| formula | symmetry | system | theory | remark | result | experiment |
|---|---|---|---|---|---|---|
| 16H polytype of CdI2 | P63mc | - | HSE12s | - | calculated bandgap energy 3.31 eV | CdI2 (phase not stated): band gap = 3.1 eV (bulk) |
| Co3PtNi2 | - | (001) film, about 10 Å thick, with Ru for the outermost Co | PBEsol | - | calculated bandgap energy 0.00 eV | - |
| Cd3STe2 | P3m1, #156 | substitutional Ag impurity at the Cd site (next to 1 S and 3 Te), doped with 8.33% silver | LDA | doubtful: the moment doesn't fit the electron count, so bands are partly filled on this k-mesh | total magnetic moment per cell 0.538 Bohr magnetons; highest spin magnetic moment among all atomic sites 0.114 Bohr magnetons | - |
| HfTiSe3Te | P21/m, #11 | - | r²SCAN+D3(BJ) | - | near-Fermi-level density of states (DOS, window half-width ≈ 0.4 eV) 0.319 states/eV per atom | - |
| Au3Zn | P-6m2, #187 | - | SevenNet-0 (machine-learned potential) | - | arithmetic mean of the Voigt and Reuss shear moduli 12.40 GPa; VRH-averaged elastic modulus E 35.99 GPa; elastic constant C11 127.2 GPa; elastic constant C12 113.0 GPa; elastic constant C13 120.7 GPa; elastic constant C33 188.3 GPa | - |
| (10-10)-oriented rubidium nickel tribromide surface | P63/mmc, #194 | t_film = 6.3 Å | PBEsol+SOC | not the ground state | E_vac − E_VBM 4.91 eV | - |
| Hf2Sb | I4/mmm, #139 | substitutional Cd impurity at the Sb site, sublattice concentration 1/16 | r2SCAN | - | a-axis lattice constant 3.685 Å; c 9.563 Å; average distance from the dopant site to its 10 nearest neighbors 3.068 Å; atomic volume change ΔΩ/Ω0 -0.150 % | - |
| Zr2NbCN2 | P-3m1, #164 | substitutional Si impurity at the C site, doped with 25% silicon | r2SCAN | - | a-axis lattice constant 3.281 Å; c 7.982 Å; average distance from the dopant site to its 6 nearest neighbors 2.465 Å; atomic volume change ΔΩ/Ω0 4.196 % | - |